## a shorted capacitor of wurtzite Al0.67Sc0.33N (0001) between N-ended HfN(111) electrodes, 8 cation planes thick, ordered alloy with zigzag chains of the rarer cation, rock-salt HfN strained to fit the film, abrupt single-domain model, at the interface that the polarization points toward
r²SCAN+rVV10 results
remark: not checked against measurements; an electrode reconstructed
areal density of contacts from the film's Al to the electrode's Hf: 21.7 per nm²
shortest length of contacts from the film's Al to the electrode's Hf: 3.37 Å
mean length of contacts from the film's Al to the electrode's Hf: 3.42 Å
areal density of contacts from the film's Sc to the electrode's Hf: 10.9 per nm²
shortest length of contacts from the film's Sc to the electrode's Hf: 3.54 Å
mean length of contacts from the film's Sc to the electrode's Hf: 3.58 Å